Within TDDFT on the F centre (PBE0, in an embedded cluster), fluorite CaF2 is found to have a mean F-center absorption energy (TDDFT) of 3.17 eV, a lowest F-center absorption energy (TDDFT) of 3.17 eV and a F-center band splitting (TDDFT) of 0.00 eV.
Mg2NiPt9 [P4/mmm] was studied in DFT-r2SCAN, where its largest atomic magnetic moment equals 0.95 μ_B, its Js equals 0.00 T, its absolute spin polarisation at the Fermi level equals 0.00 % and its FM stabilisation energy against the most favourable competing order equals -47 meV per magnetic atom.
Within vdW-DF3-opt2, CsCu2Sb [C2/m] is found to have an energy barrier for interlayer sliding of 0.07 meV/Å^2 and a sliding barrier ΔE_slide (larger value if there are two inequivalent gaps) of 0.07 meV/Å^2.
TaMoSb [P4/nmm] was studied in DFT-r2SCAN, where its ΔEf equals 0.0 eV per atom.